When a surface Hf atom (bonded to 5 O and F; 3.2 Å below the surface's top heavy atom; one of 2 alike) of am-HfO₂ with a surface F concentration of 6.7 at./nm² is calculated with HSE06 ΔSCF on r2SCAN+rVV10 geometries (remark: its lab check passed, but had no case like this; one small patch, and a learned potential made the glass; the surface is metastable, as it has a lower form; less sure for a transition metal in a compound), the Hf 4f7/2 CLS relative to the substrate component is 0.67 eV.